Calculated properties

formula; symmetry; case; method; remark; result
trigonal Al₂ZnNi₂; P-3m1; -; HSE06 hybrid DFT; -; density of states within about 0.4 eV of the Fermi energy 0.325 states/eV per atom
rhombohedral AuCoIr₂La₆; R3; Ag atom occupying an Ir lattice site (next to 1 Au and 6 La), 1 of 6 replaced; r2SCAN meta-GGA; -; substitutional energy 1.54 eV
tetragonal Co₄Mn₂SiGe; P4/mmm; -; BEEF-vdW; doubtful: it includes the strain energy of another functional's geometry; MnCo₂Si–MnCo₂Ge mixing energy (Fm-3m endmembers as reference) 1.733 meV atom⁻¹
(110)-oriented monoclinic Pb₂SeTe surface; P2/m; d_slab = 7.7 Å; EV93; -; conduction band minimum below the vacuum level 3.45 eV
stannite-type ZnCu₂GeS₄; -; Ir atom occupying a Zn lattice site, 1 of 4 replaced; r2SCAN meta-GGA; -; substitutional energy 2.87 eV
triclinic CaBa₂B₂Se₂S₄; P-1; -; PET-OMAD-S (machine-learned potential); -; incompressibility 38 GPa
(100)-oriented tetragonal PtCo₂Fe surface; I-4m2; d_slab = 7.2 Å; HISS; -; "density of states within about 0.2 eV of the Fermi energy 0.209 states/eV per atom; spin polarization ratio near the Fermi energy -9.90 %; maximum spin magnetic moment on a single atom 3.499 μ_B"
monoclinic CrTeSe₄; P2/m; -; mTASK; -; net spin moment 0.36 μB per atom
(001)-oriented cubic CrLaF₆ surface; Fm-3m; d_slab = 12.6 Å; GGA-PBEsol; -; surface energy γ 0.53 J/m2
trigonal Zn₃Rh₂MgSi₂; P3m1; As atom occupying a Si lattice site (site 1 of 2), 1 of 8 replaced; GGA-PBEsol; -; density of states within about 0.4 eV of the Fermi energy 0.197 states/eV per atom
(10-11)-oriented rhombohedral MoTa₄ surface; R-3m; d_slab = 11.5 Å; HSE06 hybrid DFT; -; density of states within about 0.2 eV of the Fermi energy 0.677 states/eV per atom
trigonal InCu₃Ag₂; P3m1; -; SG4; -; density of states within about 0.4 eV of the Fermi energy 0.318 states/eV per atom